Computed values

We ran DFT (LDA) on a two-dimensional crystal of Pb3SiC2 and found that its density of states within about 0.4 eV of the Fermi energy is 0.288 states/eV per atom.
When neutral interstitial Si (Si_i) in monoclinic ordered Ge0.5Si4.5C2 [Cm] (supercell of 42 atoms) is calculated with DFT (LDA), the density of states within about 0.4 eV of the Fermi energy is 0.131 states/eV per atom.
When hexagonal Mn3Fe3Si2 [P-6m2] is calculated with DFT (PBE), the density of states within about 0.4 eV of the Fermi energy is 1.079 states/eV per atom, the spin polarization near the Fermi level is -4.48 % and the largest single-site spin moment (m_max) is 1.423 Bohr magnetons.
When tetragonal NaAgSc2Te4 [P4/mmm] is calculated with DFT (PBE), the density of states within about 0.4 eV of the Fermi energy is 0.316 states/eV per atom.
We ran optB88-vdW on rhombohedral Zr2CN [R-3m] and found that its density of states within about 0.4 eV of the Fermi energy is 0.252 states/eV per atom.
We ran PBEsol+U on cubic LiMgFe4O8 [F-43m] (remark: not the ground state) and found that its density of states within about 0.4 eV of the Fermi energy is 0.276 states/eV per atom, its spin polarization near the Fermi level is 99.99 % and its largest single-site spin moment (m_max) is 4.213 Bohr magnetons.
We ran DFT (LDA) on B2 LuIr [Pm-3m] (remark: doubtful) and found that its density of states within about 0.4 eV of the Fermi energy is 0.299 states/eV per atom.
We ran DFT (r2SCAN) on La5Sn3 [P63/mcm] and found that its density of states within about 0.4 eV of the Fermi energy is 0.901 states/eV per atom.
When trigonal ordered NbSe1.5Te0.5 [P3m1] is calculated with rev-vdW-DF2 (remark: doubtful: the average over energy may be far from the value at the Fermi level itself, and can even change the other way), the density of states within about 0.4 eV of the Fermi energy is 0.728 states/eV per atom.
We ran LAK on a neutral Sn vacancy in SnSi3 [P-6m2] (32-atom cell) and found that its density of states within about 0.4 eV of the Fermi energy is 0.126 states/eV per atom.
We ran DFT (PBEsol) on Fe3Ru [Imm2] and found that its density of states within about 0.4 eV of the Fermi energy is 1.223 states/eV per atom, its direction-averaged Drude plasma frequency is 6.575 eV and its direction-averaged ρλ is 4.787 10⁻¹⁶ Ω m².
We ran DFT (PBE) on a neutral Co vacancy defect (Vac_Co) in CaF2-type cobalt disilicide (supercell of 24 atoms) and found that its density of states within about 0.4 eV of the Fermi energy is 0.356 states/eV per atom.
We ran DFT (r2SCAN) on a neutral Os-on-As antisite in LaOs4As12 [Im-3] (34-atom cell) and found that its density of states within about 0.4 eV of the Fermi energy is 0.188 states/eV per atom.
We ran DFT (r2SCAN) on Si2GeSn [R3m] and found that its density of states within about 0.4 eV of the Fermi energy is 0.064 states/eV per atom.
When a neutral Cu vacancy defect (Vac_Cu) in auricupride (AuCu3) (supercell of 32 atoms) is calculated with SCAN, the density of states within about 0.4 eV of the Fermi energy is 0.289 states/eV per atom.
We ran DFT (PBEsol) on a neutral Zr vacancy defect (Vac_Zr) (next to 6 Ti and 6 Zr) in monoclinic ordered Zr0.4Ti0.6 [Cm] (supercell of 30 atoms) and found that its density of states within about 0.4 eV of the Fermi energy is 1.350 states/eV per atom.
When Heusler NbNi2Al is calculated with WC, the density of states within about 0.4 eV of the Fermi energy is 0.692 states/eV per atom.
We ran DFT (r2SCAN) on a neutral Ti vacancy defect (Vac_Ti) in D022 titanium trialuminide (supercell of 36 atoms) and found that its density of states within about 0.4 eV of the Fermi energy is 0.418 states/eV per atom.
When substitutional Pt (Pt_Pd) in Pd (palladium) (1/27 substitution) is calculated with optB86b-vdW (remark: doubtful), the density of states within about 0.4 eV of the Fermi energy is 1.565 states/eV per atom.
When cubic Hf3ScN4 [Pm-3m] is calculated with DFT (PBE) (remark: doubtful), the density of states within about 0.4 eV of the Fermi energy is 0.268 states/eV per atom.
When a neutral H interstitial in Pb2Ge5Si5 [P3m1] (36-atom cell) is calculated with DFT (PBE), the density of states within about 0.4 eV of the Fermi energy is 0.142 states/eV per atom.
We ran DFT (PBE) on a neutral Mo-on-Al antisite (Mo_Al) in cubic Mo6AlSi [Pm-3] (supercell of 32 atoms) and found that its density of states within about 0.4 eV of the Fermi energy is 0.583 states/eV per atom.
When a neutral Ge vacancy defect (Vac_Ge) (site 7 of 7) in trigonal Ge7C [P3m1] (supercell of 32 atoms) is calculated with GFN1-xTB (tight binding), the density of states within about 0.4 eV of the Fermi energy is 0.248 states/eV per atom.
We ran WC on lautite (CuAsS) and found that its density of states within about 0.4 eV of the Fermi energy is 0.101 states/eV per atom.
We ran rSCAN on Ag (silver) and found that its density of states within about 0.4 eV of the Fermi energy is 0.267 states/eV per atom.
We ran r2SCAN+rVV10 on the (11-20) surface of PtAs [P63/mmc] (3.9 Å film) (remark: doubtful) and found that its density of states within about 0.4 eV of the Fermi energy is 0.344 states/eV per atom.
When a two-dimensional crystal of Nb3SnSe6S2 is calculated with WC, the density of states within about 0.4 eV of the Fermi energy is 0.499 states/eV per atom.
We ran DFT (r2SCAN) on tetragonal Pt2CuAl [P4/mmm] and found that its density of states within about 0.4 eV of the Fermi energy is 0.210 states/eV per atom.
When a NiAs-type manganese antimonide(11-20) slab [P6_3/mmc] (4.1 Å thick layer) is calculated with DFT (PBE), the density of states within about 0.4 eV of the Fermi energy is 0.681 states/eV per atom, the spin polarization near the Fermi level is -15.29 % and the largest single-site spin moment (m_max) is 3.225 Bohr magnetons.
We ran DFT (PBE) on beta-diniobium nitride [P-31m] and found that its density of states within about 0.4 eV of the Fermi energy is 0.416 states/eV per atom.
When cubic Ir3Pt [Pm-3m] is calculated with DFT (PBEsol), the density of states within about 0.4 eV of the Fermi energy is 1.292 states/eV per atom.
We ran DFT (PBEsol) on O substituting for C (site 1 of 2) in Ti6AlSiC4 [P-6m2] (1 in 16) and found that its density of states within about 0.4 eV of the Fermi energy is 0.332 states/eV per atom.